formula	symmetry	case	functional	remark	work function [eV]
YHf₂N₃(112̄0) surface	P3̄m1, No. 164	4.9-Å-thick slab	HSE06	-	3.1
La₅AgZn₄	-	(110)-oriented film, ≈8 Å thick, Ag → Cu substitution at the outermost Ag sites	PBEsol	-	3.1
RhCu5	R32	(10-10) surface, 3.8 Å film	HSE06	-	4.5
ZnIn2Se4	P3m1	sheet, 2 layers	rVV10	doubtful: the k-mesh, or the interpolation on it, may be too coarse	6.6